r2SCAN+rVV10 run on rhombohedral Ag2 Ni1 Pt2 (No. 166) finished: shear modulus μ = 62 GPa, elastic modulus (E) = 167 GPa